Calculated properties

According to r2SCAN+rVV10, a free-standing (001) film of 2 cation layers cut from polar orthorhombic (Pca21) HfO2 (polar axis c, with 1 × (F⁻ added on the positive face and O replaced by F on the negative face) per 26 Å² cell, faces named by its polarization as cut) (remark: not checked against measurements; the film left that phase as it relaxed, and what it became depends on the search) has a vertical distance from cation layer 1 to cation layer 2, counted from the surface with positive bound charge of 2.236 Å.